First-principles data

Zr15SnO32 in P1 by r2SCAN0 → volume 11 Å³/atom
intermetallic MnFe4 in Fmmm, (111) surface plane by r2SCAN meta-GGA → surface energy 2.3 J/m2
Sr2SnSe4 (strontium tin selenide) in Ama2 by r2SCAN meta-GGA → calculated least direct gap 2.45 eV
Ga2AlN3 (gallium aluminum nitride) in Imm2, (010) surface plane by r2SCAN+rVV10 → semilocal electron affinity 3.31 eV, semilocal ionisation energy 6.27 eV
HfZrO (hafnium zirconium oxide) in P21/c, (011) surface plane, slab: large by the study of adsorption in HSE06 (starting from r2SCAN's structures) → adsorption energy of H by HSE06 -0.84 eV
KMgAs in P4/nmm by HSE06 hybrid DFT → calculated least direct gap 2.07 eV, calculated band gap with spin-orbit coupling 1.94 eV
NaLiTiF6 (sodium lithium titanium fluoride) in P-31c by r2SCAN meta-GGA → shear modulus 21.1 GPa, Young's modulus 53.5 GPa
BaPb7Ti12O32 in Cm by HSE06+D3 → volume 13 Å³/atom
Ta4AlGe (tantalum aluminum germanide) in I422, face: (1 1 0) by r2SCAN, with faces that a learned potential relaxed and DFT didn't → formation energy of a 5 nm particle, from slabs that a learned potential relaxed and DFT didn't 0.042 eV per atom
Sb4As3 in R-3m by r2SCAN+rVV10 → volume 27 Å³/atom
intermetallic Cu3Ag4 in I4/mmm by r2SCAN meta-GGA → formation energy 0.1 eV/atom
AlGeSe3 in P-31m by r2SCAN+rVV10 → shear modulus 19 GPa, Young's modulus 49 GPa